Simulation summary

MACE-MPA-0+D3(BJ) (machine-learned potential) predicts that Ta2O5 (Cmmm) has a ΔE (vs. I4/mmm phase) of -172.9 meV/atom. MACE-MPA-0 (machine-learned potential) predicts that orthorhombic niobium pentoxide (Pbam, No. 55) has a ΔE (vs. I4/mmm phase) of -55.73 meV/atom. non-SCC DFTB (tight binding) predicts that beta-quartz silica has a ΔE (vs. I4/mmm phase) of -16.77 meV/atom. MS2 predicts that rutile vanadium dioxide (initially in the rutile phase) (remark: doubtful: it includes the strain energy of another functional's geometry) has a ΔE (vs. I4/mmm phase) of -35.00 meV/atom.